First-principles data

According to r2SCAN-D4//ωB97X-D3(BJ), dissociative attachment of an electron to an isolated Os(OH) molecule yielding OH⁻ and atomic Os (remark: not checked against measurements; includes a large, rough spin-orbit shift) has a thermochemical threshold at 0 K of 2.39 eV. At the CCSD(T)//ωB97X-D3(BJ) level, the gas-phase ion-pair formation e⁻ + SiCl3(NMe2) → SiCl3⁻ + NMe2⁺ + e⁻ (remark: not checked against measurements; a ground state's spin is unsure; the ion is taken intact, though it has a lower isomer) shows a thermochemical threshold at 0 K of 10.28 eV. At the B2GP-PLYP-D3(BJ)//ωB97X-D3(BJ) level, the gas-phase dissociative ionization e⁻ + Ru(CO)(PH3) → Ru(PH3) + CO⁺ + 2 e⁻ (remark: not checked against measurements; a ground state's spin is unsure; a species has a lower, rearranged form) shows a thermochemical threshold at 0 K of 16.33 eV. According to r2SCAN-D4//ωB97X-D3(BJ), the Br⁻ + PdBr⁺ ion-pair channel of gas-phase PdBr2 under electron impact (remark: not checked against measurements) has a thermochemical threshold at 0 K of 7.99 eV. At the ωB97M-V//ωB97X-D3(BJ) level, the gas-phase dissociative ionization e⁻ + Ni(CO)2(NH3) → Ni(CO)2⁺ + NH3 + 2 e⁻ (remark: not checked against measurements; unsure, as CCSD(T) disagrees; the double hybrid and the other functionals disagree) shows a thermochemical threshold at 0 K of 8.10 eV. At the r2SCAN-D4//ωB97X-D3(BJ) level, the gas-phase dissociative ionization e⁻ + Rh(EtCp)(CO) → Rh(EtCp) + CO⁺ + 2 e⁻ (remark: not checked against measurements; a ground state's spin is unsure) shows a thermochemical threshold at 0 K of 16.26 eV. According to B2GP-PLYP-D3(BJ)//ωB97X-D3(BJ), the gas-phase ion-pair formation e⁻ + ZrF2Cl2 → ZrF2Cl⁺ + Cl⁻ + e⁻ (remark: not checked against measurements) has a thermochemical threshold at 0 K of 9.45 eV. According to PBE0-D3(BJ)//ωB97X-D3(BJ), the gas-phase dissociative electron attachment e⁻ + SiHFBrI → SiHBrI⁻ + F (remark: not checked against measurements) has a thermochemical threshold at 0 K of 3.57 eV.